DFT results

1. amorphous In-Zn oxide (In:Zn = 5:1), In atom (neighbours O at 2.03, 2.04, 2.04 and 2.08 Å; H at 2.20 Å; nearest metal Zn at 3.08 Å; 2.2 Å from the defect) at interstitial H (charge 0; as H on metal; nearest metals Zn at 1.8 Å, In at 2.2 Å, In at 2.8 Å, In at 3.0 Å and Zn at 3.1 Å): r2SCAN (remark: a learned potential made the glass; the structure isn't a minimum in HSE06; this method's Ga and In couplings were 30 to 70% too small in two measured radicals; the isotropic part lacks core polarization; this form is never the stable one in HSE06) isotropic ¹¹⁵In hyperfine coupling -228 MHz, principal ¹¹⁵In hyperfine value (smallest in size) -220 MHz, principal ¹¹⁵In hyperfine value (middle in size) -228 MHz, principal ¹¹⁵In hyperfine value (largest in size) -235 MHz
2. amorphous In-Ga oxide (In:Ga = 1:2), In atom (neighbours O at 2.13, 2.13, 2.13, 2.17, 2.34 and 2.51 Å; nearest metal Ga at 3.17 Å; 4.41 Å from the defect) at an O vacancy holding one H (charge 0; as H on metal; the missing O was bonded to 3 Ga; nearest metals Ga at 1.6 Å, Ga at 1.9 Å, Ga at 2.3 Å, In at 3.3 Å and In at 3.7 Å): HSE06 on r2SCAN geometries (remark: not checked against measurements; a learned potential made the glass; it may ionize in a larger cell; this method's Ga and In couplings were 30 to 70% too small in two measured radicals; the isotropic part lacks core polarization; this form is never the stable one in HSE06) isotropic ¹¹⁵In hyperfine coupling 209 MHz, principal ¹¹⁵In hyperfine value (smallest in size) 206 MHz, principal ¹¹⁵In hyperfine value (middle in size) 207 MHz, principal ¹¹⁵In hyperfine value (largest in size) 215 MHz
3. amorphous In-Ga-Zn oxide (In:Ga:Zn = 1:1:2), In atom (neighbours O at 2.10, 2.12, 2.23, 2.24 and 2.26 Å; nearest metal Ga at 3.11 Å; 1.98 Å from the defect) at an O vacancy with one H 3.6 Å away (charge 0; as H on metal; the missing O was bonded to 1 In, 1 Ga and 2 Zn; the metals nearest to the vacant site are In at 2.0 Å, In at 2.0 Å, Zn at 2.1 Å, Ga at 2.6 Å and Zn at 3.3 Å): HSE06 on r2SCAN geometries (remark: not checked against measurements; a learned potential made the glass; it may ionize in a larger cell; this method's Ga and In couplings were 30 to 70% too small in two measured radicals; the isotropic part lacks core polarization; this form is never the stable one in HSE06) isotropic ¹¹⁵In hyperfine coupling 1479 MHz, principal ¹¹⁵In hyperfine value (smallest in size) 1435 MHz, principal ¹¹⁵In hyperfine value (middle in size) 1442 MHz, principal ¹¹⁵In hyperfine value (largest in size) 1559 MHz
4. amorphous In-Ga-Zn oxide (In:Ga:Zn = 4:2:3), In atom (neighbours O at 2.06, 2.11, 2.16, 2.18 and 2.26 Å; nearest metal In at 3.15 Å; 5.34 Å from the defect) at an O vacancy holding one H (charge 0; as H on metal; the missing O was bonded to 2 In and 1 Zn; nearest metals Zn at 1.8 Å, In at 1.8 Å, In at 3.3 Å, Ga at 3.5 Å and In at 3.5 Å): LAK on r2SCAN geometries (remark: not checked against measurements; a learned potential made the glass; it may ionize in a larger cell; the isotropic part lacks core polarization; this form is never the stable one in HSE06) isotropic ¹¹⁵In hyperfine coupling 62.8 MHz, principal ¹¹⁵In hyperfine value (smallest in size) 61.2 MHz, principal ¹¹⁵In hyperfine value (middle in size) 61.4 MHz, principal ¹¹⁵In hyperfine value (largest in size) 65.9 MHz
5. a-InGaZnO (In:Ga:Zn = 2:3:1), In atom (neighbours O at 2.07, 2.09, 2.14, 2.15 and 2.46 Å; nearest metal In at 3.27 Å; 4.1 Å from the defect) at an O vacancy with one H 3.0 Å away (charge 0; as H on metal; the missing O was bonded to 2 Ga and 1 Zn; the metals nearest to the vacant site are Zn at 2.1 Å, In at 2.1 Å, In at 2.5 Å, Ga at 3.2 Å and Ga at 3.6 Å): LAK on r2SCAN geometries (remark: not checked against measurements; a learned potential made the glass; the isotropic part lacks core polarization; this form is never the stable one in HSE06) isotropic ¹¹⁵In hyperfine coupling 69.8 MHz, principal ¹¹⁵In hyperfine value (smallest in size) 69.3 MHz, principal ¹¹⁵In hyperfine value (middle in size) 69.5 MHz, principal ¹¹⁵In hyperfine value (largest in size) 70.7 MHz
6. a-InGaZnO4 at a low density of 4.75 g/cm³, In atom (neighbours O at 2.12, 2.16, 2.18 and 2.31 Å; nearest metal Ga at 3.01 Å; 2.99 Å from the defect) with the most spin in its sphere at an O vacancy holding one H (charge 0; as H on metal; the missing O was bonded to 3 In; nearest metals In at 2.3 Å, In at 2.3 Å, In at 3.0 Å, Zn at 3.2 Å and Ga at 3.2 Å): r2SCAN (remark: not checked against measurements; a learned potential made the glass; this method's Ga and In couplings were 30 to 70% too small in two measured radicals; the isotropic part lacks core polarization; this form is never the stable one in HSE06) isotropic ¹¹⁵In hyperfine coupling 5479 MHz, principal ¹¹⁵In hyperfine value (smallest in size) 5398 MHz, principal ¹¹⁵In hyperfine value (middle in size) 5411 MHz, principal ¹¹⁵In hyperfine value (largest in size) 5630 MHz
7. a-InGaZnO (In:Ga:Zn = 5:1:6), metal with the most spin at an O vacancy (charge +1): r2SCAN (remark: not checked against measurements; a learned potential made the glass; this method's Ga and In couplings were 30 to 70% too small in two measured radicals; the isotropic part lacks core polarization; such forms are almost never the stable ones; most sites may ionize in a larger cell; some sites aren't minima in HSE06; some sites have a separate and much higher structure than the next lower charge's) isotropic ¹¹⁵In hyperfine coupling (mean over 11 sites where that is In) 2663 MHz, isotropic ¹¹⁵In hyperfine coupling (lowest of 11 sites where that is In) 1313 MHz, isotropic ¹¹⁵In hyperfine coupling (highest of 11 sites where that is In) 4551 MHz, scatter (1σ) of the isotropic ¹¹⁵In hyperfine coupling (over 11 sites where that is In) 971 MHz, isotropic ¹¹⁵In hyperfine coupling (mean over the 7 sites where it's bonded to 4 O) 2183 MHz
8. a-InGaZnO (In:Ga:Zn = 1:3:6), In atom (neighbours O at 2.04, 2.08, 2.17, 2.20 and 2.25 Å; nearest metal Ga at 3.11 Å; 2.75 Å from the defect) at an O vacancy holding one H (charge 0; as H on metal; the missing O was bonded to 1 In, 2 Ga and 1 Zn; nearest metals Zn at 1.7 Å, Ga at 1.9 Å, Ga at 2.3 Å, In at 2.7 Å and Ga at 3.2 Å): r2SCAN (remark: not checked against measurements; a learned potential made the glass; it may ionize in a larger cell; this method's Ga and In couplings were 30 to 70% too small in two measured radicals; the isotropic part lacks core polarization; this form is never the stable one in HSE06) isotropic ¹¹⁵In hyperfine coupling 202 MHz, principal ¹¹⁵In hyperfine value (smallest in size) 200 MHz, principal ¹¹⁵In hyperfine value (middle in size) 201 MHz, principal ¹¹⁵In hyperfine value (largest in size) 204 MHz
9. amorphous In-Ga-O with In:Ga = 1:1, In atom (neighbours O at 2.07, 2.13, 2.21, 2.23, 2.27 and 2.30 Å; nearest metal Ga at 3.02 Å; 4.58 Å from the defect) at an O vacancy with one H 3.1 Å away (charge 0; as H on metal; the missing O was bonded to 1 In and 2 Ga; the metals nearest to the vacant site are Ga at 1.9 Å, Ga at 2.2 Å, In at 2.2 Å, Ga at 2.6 Å and Ga at 3.5 Å): r2SCAN (remark: not checked against measurements; a learned potential made the glass; it may ionize in a larger cell; this method's Ga and In couplings were 30 to 70% too small in two measured radicals; the isotropic part lacks core polarization; this form is never the stable one in HSE06) isotropic ¹¹⁵In hyperfine coupling 135 MHz, principal ¹¹⁵In hyperfine value (smallest in size) 133 MHz, principal ¹¹⁵In hyperfine value (middle in size) 133 MHz, principal ¹¹⁵In hyperfine value (largest in size) 138 MHz
10. a-InGaZnO (In:Ga:Zn = 1:2:1), In atom (neighbours O at 2.08, 2.20, 2.23 and 2.31 Å; nearest metal Ga at 2.91 Å; 1.47 Å from the defect) with the most spin in its sphere at an O vacancy with one H 3.8 Å away (charge 0; as H on metal; the missing O was bonded to 1 In and 2 Ga; the metals nearest to the vacant site are In at 1.5 Å, Ga at 1.8 Å, Zn at 2.3 Å, Ga at 2.8 Å and Zn at 3.7 Å): HSE06 on r2SCAN geometries (remark: not checked against measurements; a learned potential made the glass; this method's Ga and In couplings were 30 to 70% too small in two measured radicals; the isotropic part lacks core polarization; this form is never the stable one in HSE06) isotropic ¹¹⁵In hyperfine coupling 3242 MHz, principal ¹¹⁵In hyperfine value (smallest in size) 3152 MHz, principal ¹¹⁵In hyperfine value (middle in size) 3161 MHz, principal ¹¹⁵In hyperfine value (largest in size) 3412 MHz
11. amorphous In-Ga-Zn oxide (In:Ga:Zn = 10:1:1), In atom (neighbours O at 2.08, 2.12, 2.13, 2.16 and 2.19 Å; nearest metal In at 3.07 Å; 2.2 Å from the defect) at an O vacancy (charge +1; the missing O was bonded to 2 In and 1 Ga; nearest metals In at 1.8 Å, In at 2.2 Å, Ga at 2.8 Å, In at 3.2 Å and In at 3.5 Å): LAK on r2SCAN geometries (remark: not checked against measurements; a learned potential made the glass; it may ionize in a larger cell; the isotropic part lacks core polarization; this form is never the stable one in HSE06) isotropic ¹¹⁵In hyperfine coupling 77.0 MHz, principal ¹¹⁵In hyperfine value (smallest in size) 64.0 MHz, principal ¹¹⁵In hyperfine value (middle in size) 67.0 MHz, principal ¹¹⁵In hyperfine value (largest in size) 101 MHz
12. amorphous In-Ga-O with In:Ga = 1:5, In atom (neighbours O at 2.05, 2.09, 2.13, 2.18, 2.30 and 2.36 Å; nearest metal Ga at 2.99 Å; 2.71 Å from the defect) at an O vacancy with one H 3.1 Å away (charge 0; as a hydroxyl; the missing O was bonded to 1 In and 2 Ga; the metals nearest to the vacant site are Ga at 1.5 Å, Ga at 1.5 Å, Ga at 3.0 Å, In at 3.0 Å and In at 3.4 Å): LAK on r2SCAN geometries (remark: not checked against measurements; a learned potential made the glass; the isotropic part lacks core polarization; this form is never the stable one in HSE06) isotropic ¹¹⁵In hyperfine coupling 38.4 MHz, principal ¹¹⁵In hyperfine value (smallest in size) 36.9 MHz, principal ¹¹⁵In hyperfine value (middle in size) 37.5 MHz, principal ¹¹⁵In hyperfine value (largest in size) 41.0 MHz